Simulation summary

Compound & Symmetry & Case & Functional & Calculated bandgap energy [eV] \\
\hline
AgIn2NiBiSb & C2 & at 4 GPa & GAM & 0.0 \\
hexagonal NbTiB$_{4}$ & P6/mmm & in the unit cell of ZrTiB$_{4}$ & DFT-PBEsol & 0.0 \\